DFT results

According to r²SCAN with half a core hole, an O atom (neighbours Zn at 2.02 Å (which has 4 O), In at 2.13 Å (5 O), In at 2.14 Å (6 O), In at 2.27 Å (6 O)) in a-InGaZnO₄ (quenched structure 2, no defects, broadening of 1 eV, energy axis shifted so the ZnO peak matches experiment) (remark: not checked against measurements; a learned potential made the glass) has an O K-edge absorption intensity at the top of peak 1 of 5 (as a cross section) of 0.92 Mb, a σ_abs at O K-edge peak 2 of 5 of 0.91 Mb, an absolute height of the 3rd of 5 oxygen K-edge absorption peaks of 1.20 Mb, a photoabsorption cross-section σ at O K-edge peak 4 of 5 of 0.52 Mb and a photoabsorption cross-section σ at O K-edge peak 5 of 5 of 0.40 Mb.
According to r²SCAN with a full core hole, an O atom (of a hydroxyl; neighbours Zn at 2.12 Å (which has 4 O), In at 2.22 Å (6 O), In at 2.23 Å (5 O); H at 0.975 Å; 0.97 Å from the defect) at interstitial H (charge +1; as a hydroxyl; nearest metals In at 2.5 Å, Zn at 2.6 Å, In at 2.8 Å, In at 2.8 Å and Zn at 2.8 Å) in amorphous In-Ga-Zn oxide (In:Ga:Zn = 3:1:1) (1 eV broadening, energy scale calibrated to ZnO's measured peak) (remark: not checked against measurements; a learned potential made the glass; includes a lasting rearrangement of the glass) has an O K-edge absorption intensity at the top of peak 1 of 3 (as a cross section) of 1.26 Mb, a σ_abs at O K-edge peak 2 of 3 of 0.82 Mb and an absolute height of the 3rd of 3 oxygen K-edge absorption peaks of 0.91 Mb.
At the r²SCAN with half a core hole level, an O atom (neighbours In at 2.13 Å (which has 5 O), In at 2.16 Å (6 O), In at 2.22 Å (5 O), In at 2.31 Å (6 O)) in amorphous In-Ga oxide (In:Ga = 3:1) (defect-free, quenched sample 3, 1 eV broadening, energy scale calibrated to ZnO's measured peak) (remark: not checked against measurements; a learned potential made the glass) shows an O K-edge absorption intensity at the top of peak 1 of 4 (as a cross section) of 1.62 Mb, a σ_abs at O K-edge peak 2 of 4 of 0.63 Mb, an absolute height of the 3rd of 4 oxygen K-edge absorption peaks of 0.78 Mb and a photoabsorption cross-section σ at O K-edge peak 4 of 4 of 0.42 Mb.
According to LAK with a full core hole on r²SCAN geometries, an O atom (neighbours Ga at 1.86 Å (which has 4 O), Zn at 1.94 Å (4 O), In at 2.21 Å (5 O); 2.61 Å from the defect) at an O vacancy (charge +2; the missing O was bonded to 2 In and 2 Zn; nearest metals Zn at 2.4 Å, In at 2.4 Å, In at 2.4 Å, Zn at 2.9 Å and Zn at 3.4 Å) in amorphous 1:1:4 indium-gallium-zinc oxide (broadening of 1 eV, energy axis shifted so the ZnO peak matches experiment) (remark: not checked against measurements; a learned potential made the glass) has an O K-edge absorption intensity at the top of peak 1 of 2 (as a cross section) of 1.03 Mb and a σ_abs at O K-edge peak 2 of 2 of 0.38 Mb.
At the LAK with a full core hole on r²SCAN geometries level, an O atom (neighbours Zn at 1.96 Å (which has 3 O), Zn at 1.97 Å (4 O), In at 2.11 Å (5 O), In at 2.16 Å (5 O); 2.71 Å from the defect) at an O vacancy (charge 0; the missing O was bonded to 2 In and 2 Zn; nearest metals Zn at 1.7 Å, In at 1.8 Å, In at 2.0 Å, Zn at 2.4 Å and Zn at 3.1 Å) in amorphous 5:1:6 indium-gallium-zinc oxide (broadening of 1 eV, energy axis shifted so the ZnO peak matches experiment) (remark: not checked against measurements; a learned potential made the glass) shows an O K-edge absorption intensity at the top of peak 1 of 4 (as a cross section) of 1.06 Mb, a σ_abs at O K-edge peak 2 of 4 of 0.93 Mb, an absolute height of the 3rd of 4 oxygen K-edge absorption peaks of 0.47 Mb and a photoabsorption cross-section σ at O K-edge peak 4 of 4 of 0.37 Mb.
According to r²SCAN with a full core hole, an O atom (neighbours In at 2.11 Å (which has 5 O), In at 2.30 Å (6 O), In at 2.31 Å (6 O), Zn at 2.45 Å (5 O)) in a-InZnO (In:Zn = 1:1) (quenched structure 2, no defects, broadening of 1 eV, energy axis shifted so the ZnO peak matches experiment) (remark: not checked against measurements; a learned potential made the glass) has an O K-edge absorption intensity at the top of peak 1 of 2 (as a cross section) of 0.99 Mb and a σ_abs at O K-edge peak 2 of 2 of 0.92 Mb.
According to r²SCAN with half a core hole, an O atom (of a hydroxyl; neighbours Zn at 1.96 Å (which has 4 O), In at 2.20 Å (6 O), In at 2.63 Å (6 O); H at 0.997 Å; 1.0 Å from the defect) at interstitial H (charge +1; as a hydroxyl; nearest metals Zn at 2.4 Å, In at 2.5 Å, In at 2.8 Å, In at 3.0 Å and In at 3.1 Å) in amorphous 5:1:3 indium-gallium-zinc oxide (broadening of 1 eV, energy axis shifted so the ZnO peak matches experiment) (remark: not checked against measurements; a learned potential made the glass) has an O K-edge XAS cross section at the maximum of the sole peak of 1.49 Mb.